Simulation summary

| compound | symmetry | system | method | remark | result |
|---|---|---|---|---|---|
| SnPb2CaS4 | P2/m | - | MACE-MPA-0 (machine-learned potential) | - | bulk modulus 53 GPa |
| (1 1 0)-oriented NbK3O2S2 surface | Fmm2 | 6.9 Å thick | HSE | - | calculated band gap 3.91 eV |
| Pt2AgSn4 | R-3m | Ga substituting for Sn (4-fold site), 1 in 16 | HSE | - | substitution energy -0.25 eV |
| CsMgBr3 (cesium magnesium tribromide) | P63/mmc | neutral magnesium vacancy defect (VMg), supercell size: 30 atoms | r²SCAN | - | mean outward shift of the defect site's first shell of neighbours 0.072 Å; largest shift of a host atom 0.168 Å |
| NbVI6 | P-31m | neutral V-on-I antisite, 24-atom cell | r2SCAN+D3(BJ) | doubtful | mean outward shift of the defect site's first shell of neighbours -0.267 Å; largest shift of a host atom 0.797 Å |
| BaCuSn | P-6m2 | Ag substituting for Cu, 1 in 8 | GGA-PBEsol | - | substitution energy -0.27 eV |
| Mg4Ag4BiSb3 | I4mm | - | MACE-MPA-0 (machine-learned potential) | - | volume 22.8 Å³ per atom |
| TiHf5C6 | P4/mmm | - | DFT-LDA | - | density of states within about 0.4 eV of the Fermi level 0.153 states/eV per atom |
| CuNiLa2O6 | - | (11-20)-oriented film, t ≈ 11 Å, outermost O atoms replaced with N | r²SCAN | doubtful | density of states within about 0.2 eV of the Fermi level 0.212 states/eV per atom; spin polarisation near the Fermi level 16.85 %; largest spin moment on one atom 1.041 μB |
| (1 0 0)-oriented HgLi2SiSe4 surface | I-42m | 14.3 Å thick | HSE | - | mean distance to the nearest neighbour 2.365 Å; distance between the film's outermost nuclei 14.09 Å; shortest distance between two atoms 2.239 Å |
| AlAuTi | F-43m | scandium-for-titanium substitution (ScTi), site fraction 1/8 | optB88-vdW | doubtful | net spin moment of the cell 0.001 μB; largest spin moment on one atom 0.000 μB |
| Cu2GeSTe2 | Cm | - | r²SCAN | - | lattice constant a 6.966 Å; lattice constant b 12.25 Å; lattice constant c 4.167 Å; density 5.675 g/cm³; mean distance to the nearest neighbour 2.386 Å; mean distance from Te to its 4 nearest neighbours 2.571 Å |